DFT (r2SCAN) run on AlTi4Se4S4 (No. 216) finished: electron effective mass m_n* (density of states) = 1.8 m₀, effective density of states at the conduction band edge at 300 K = 6.3e+19 cm^-3, energy distance to the next-lowest conduction band with the same spin orientation = 0.08 eV, m_h* = 3.1 m₀, density of states effective mass of holes = 2.9 m₀, VB effective density of states at 300 K = 1.2e+20 cm^-3
DFT (r2SCAN) run on Y2Co3Si (yttrium cobalt silicide) (No. 194) finished: imaginary part of the dielectric constant due to interband transitions at 3 eV = 15, imaginary part of the dielectric constant due to interband transitions at 5 eV = 8.1
r²SCAN+U run on KMnCl2F (P4/mmm) finished: theoretical energy band gap = 4.65 eV
r²SCAN+rVV10 run on Ho3NTe3 (No. 14) (remark: 4f levels left out) finished: energy above the convex hull = 3 meV atom⁻¹, mass density = 7.71 g/cm^3, formation enthalpy with spin-orbit coupling = -1.777 eV atom⁻¹
DFT (r2SCAN) run on CrMnIrSi (chromium manganese iridium silicide) (No. 216) finished: unscreened Drude ħω_p = 1.69 eV, lowest volume plasmon energy E_p = 20.15 eV, solar energy absorption of an opaque layer = 50 %, visible light transmittance of a 10 nm film = 21 %, average interband ε₂ between 800 and 2500 nm = 16
r²SCAN+rVV10 run on AgCu(NH3)4(SCN)3 (No. 12) finished: Ag 4d PDOS per atom integrated over occupied states = 9.9, VBM-referenced center of mass of the occupied Ag 4d partial DOS = -2.82 eV, Cu 3d PDOS per atom integrated over occupied states = 9.3, VBM-referenced center of mass of the occupied Cu 3d partial DOS = -2.20 eV, C 2p PDOS per atom integrated over occupied states = 2.1, VBM-referenced center of mass of the occupied C 2p partial DOS = -4.56 eV
DFT (r2SCAN) run on Na2Cu2S3 (C2/m) finished: unscreened Drude ħω_p = 1.94 eV, smallest principal value of unscreened ħω_p = 1.12 eV, lowest volume plasmon energy E_p = 1.76 eV, spectral width of the transmission window above the plasmon = 0.00 eV, solar energy absorption of an opaque layer = 74 %, visible light transmittance of a 10 nm film = 75 %
r²SCAN+rVV10 run on SrCoGe (P4/nmm) finished: orbital-resolved DOS at E_F for Sr 4d (eV⁻¹ per Sr atom) = 0.54, orbital-resolved DOS at E_F for Co 3d (eV⁻¹ per Co atom) = 0.59, orbital-resolved DOS at E_F for Ge 4s (eV⁻¹ per Ge atom) = 0.044, orbital-resolved DOS at E_F for Ge 4p (eV⁻¹ per Ge atom) = 0.29
DFT (r2SCAN) run on LaCuZnGa2 (I-4m2) finished: distance between the nearest copper and gallium atoms = 2.51 angstrom, distance between the nearest zinc and gallium atoms = 2.51 angstrom, distance between the nearest lanthanum and gallium atoms = 3.29 angstrom
DFT (r2SCAN) run on intermetallic MnPd5Cu4 (No. 123) finished: electric field gradient V_zz at Mn = -0.40 ×10²¹ V/m², Mn-site field-gradient asymmetry parameter = 0.00, modulus of the manganese nuclear quadrupole coupling e²Qq/h = 3.23 MHz, frequency of the uppermost Mn NQR line = 0.968 MHz
DFT (r2SCAN) run on intermetallic Ba3Cu2Ga2 (No. 12) finished: R(450 nm) = 44 %, R(550 nm) = 53 %, R(633 nm) = 56 %, R(650 nm) = 56 %
r²SCAN+U run on Bi5CoFe4O15 (bismuth cobalt iron oxide) (No. 1) finished: Fe 3d PDOS per atom integrated over occupied states = 5.7, VBM-referenced center of mass of the occupied Fe 3d partial DOS = -5.20 eV, O 2p PDOS per atom integrated over occupied states = 5.1, VBM-referenced center of mass of the occupied O 2p partial DOS = -2.58 eV